Computed values

Compound  System  Method  Remark  d_F-Xe [Å]  r(F_ads–Hf_surf) [Å]  Height above the topmost non-hydrogen atom of the adsorbate-free surface [Å]
OH-terminated m-HfO2(001) (7.6 bridging OH nm⁻²)  F atom (bonded to Xe, and to Hf of the surface) of intact adsorbed XeF2, coverage 0.95 × 10¹⁴ cm⁻²  r2SCAN+rVV10  at best metastable, as a reacted form is lower  2.08  2.35  0.9